Computed values

| compound | case | method | min. Si-Mo interatomic distance, d_min [Å] | minimum Si-Si internuclear distance [Å] | Bader charge q_B of the Si impurity [e] | expansion normal to the boundary relative to the clean boundary [Å] |
|---|---|---|---|---|---|---|
| bcc Mo Σ3(110) twist GB with Si solute | replacing Mo, 4.75 solute atoms per nm² | r²SCAN | 2.61 | 2.73 | -0.47 | -0.11 |